| formula | symmetry | method | smallest principal value of the conduction-band effective mass tensor [m0] | maximum directional electron effective mass [m0] | DOS effective mass of electrons m_de [m0] | CB to CB+1 separation ΔE at the CBM k-point [eV] | smallest vertical gap to the next band up among states near the conduction band edge [eV] | minimum eigenvalue of the hole effective-mass tensor [m0] |
|---|---|---|---|---|---|---|---|---|
| AlCmO3 | R-3c | DFT (r2SCAN) | 10 | 17.54 | 28.04 | 0.12 | 0.00 | 1.97 |
| P4S16 | P-1 | r2SCAN+D4 | 1.79 | 12.43 | 7.69 | 0.20 | 0.00 | 1.37 |